Computed values

magnesia, Mn_Mg center, charge +1, spin 2, about D4h symmetry, nucleus: Mg with 6 O at 2.07 to 2.11 Å, 4.24 Å from the atom with the most spin, mean of 2 alike; HSE06 hybrid DFT (remark: the isotropic part lacks core polarization); A_iso(²⁵Mg): -0.57 MHz; anisotropic ²⁵Mg hyperfine coupling constant b (A∥ = a + 2b): -0.11 MHz
monoclinic HfO2 (P21/c), Mg on Hf's site next to interstitial Li, charge 0, spin 1/2, about C1 symmetry, nucleus: Mg with 6 O at 2.01 to 2.27 Å and 1 Li at 2.35 Å, part of the defect, 2.26 Å from the atom with the most spin; PBEsol on HSE06 geometries (remark: this charge is never the stable one; the isotropic part lacks core polarization); A_iso(²⁵Mg): 1.61 MHz; anisotropic ²⁵Mg hyperfine coupling constant b (A∥ = a + 2b): -0.12 MHz